Simulation summary

PET-OMAD-S+D3(BJ) (machine-learned potential) gives TlGaSSe [P-6m2] a Hill-averaged shear modulus GH of 19.46 GPa, a Hill-averaged Young's modulus of 49.60 GPa, a C11 of 77.77 GPa, a C12 of 26.49 GPa, a C13 of 16.41 GPa and a C33 of 60.36 GPa. EAM (force field) predicts that Zr2Ta3 [R-3m] has a Hill-averaged shear modulus GH of 53.68 GPa, a Hill-averaged Young's modulus of 144.4 GPa, a C11 of 240.2 GPa, a C12 of 125.2 GPa, a C13 of 108.8 GPa and a C33 of 236.1 GPa. rVV10 gives PdSeS [Pca21] (remark: doubtful) a Hill-averaged shear modulus GH of 21.44 GPa, a Hill-averaged Young's modulus of 55.65 GPa, a Poisson's ratio (Voigt–Reuss–Hill average) of 0.298, a polycrystalline P-wave velocity of 3.633 km/s, a S-wave velocity of the polycrystalline material of 1.948 km/s and a Debye temperature ΘD from the average sound velocity of 233.6 K. PET-OMat-S (machine-learned potential) predicts that Pd2GeSi [Pmma] has a Hill-averaged shear modulus GH of 39.88 GPa and a Hill-averaged Young's modulus of 108.9 GPa. SevenNet-l3i5+D3(BJ) (machine-learned potential) predicts that WMoS2Se2 [P-6m2] has a Hill-averaged shear modulus GH of 23.47 GPa, a Hill-averaged Young's modulus of 62.01 GPa, a C11 of 172.2 GPa, a C12 of 77.01 GPa, a C13 of 17.54 GPa and a C33 of 56.69 GPa. MACE-MPA-0 (machine-learned potential) gives LuIn2GaO6 [P-6m2] a Hill-averaged shear modulus GH of 55.98 GPa, a Hill-averaged Young's modulus of 149.7 GPa, a C11 of 237.4 GPa, a C12 of 153.5 GPa, a C13 of 96.52 GPa and a C33 of 223.3 GPa. PET-OMat-S (machine-learned potential) gives AlB4N4P [R3m] a Hill-averaged shear modulus GH of 165.5 GPa, a Hill-averaged Young's modulus of 405.6 GPa, a C11 of 440.2 GPa, a C12 of 134.8 GPa, a C13 of 109.1 GPa and a C33 of 653.4 GPa. PET-OMAD-S (machine-learned potential) gives TaNb2WP4 [R3m] a Hill-averaged shear modulus GH of 56.14 GPa, a Hill-averaged Young's modulus of 152.3 GPa, a C11 of 244.3 GPa, a C12 of 176.6 GPa, a C13 of 121.2 GPa and a C33 of 271.1 GPa.